First-principles data

1. MgTe (space group Fm-3m): HSE06 total magnetic moment per atom 0.00 Bohr magnetons per atom
2. Ba3Au2Bi2 (space group R3m): r²SCAN+rVV10 E_f -0.86 eV atom⁻¹